When diffusion of the interstitial F along the Σ5 (210)[001] symmetric tilt grain boundary in L12 Al3Sc is calculated with PBEsol (remark: not checked against measurements; some host atoms leave their sites in the lowest form), the point-defect segregation energy from bulk Al3Sc (negative if exothermic) is -1.12 eV. When diffusion of the interstitial B along the coincidence interface of Al3Sc(111) with O-terminated α-quartz SiO2(0001) (3:4 surface unit cells, twist angle 30°, in-plane strain in SiO2 of 1.7% and 1.7%) is calculated with r2SCAN (remark: this method missed its lab check; an idealized interface; some host atoms leave their sites in the lowest form; depends on the coverage, as the displaced atoms near their own image; a lower structure may exist), the point-defect segregation energy from bulk Al3Sc (negative if exothermic) is -1.99 eV.